Calculated properties

rev-vdW-DF2 run on AlH2(N(CH3)2)(a) → AlH2(a) + N(CH3)2(a) on mixed Al/Sc-terminated Al3Sc (111) finished: Al-N distance in the transition state (breaking bond) = 2.59 Å, magnitude of the transition state's imaginary frequency (rigid slab) = 152 cm-1, net Bader charge on the adsorbate in the transition state = -1.05 e, zero-point correction to the forward barrier = -0.07 eV
rev-vdW-DF2 run on the reaction Al(CH3CH(CH2)CH3)2(iPr-amd)* → Al(CH3CH(CH2)CH3)2* + iPr-amd* on Al-terminated θ-CuAl2(001), iPr-amd: N,N'-diisopropylacetamidinate finished: Al-N distance in the transition state (breaking bond) = 2.56 Å, magnitude of the transition state's imaginary frequency (rigid slab) = 48 cm-1, zero-point correction to the forward barrier = 0.02 eV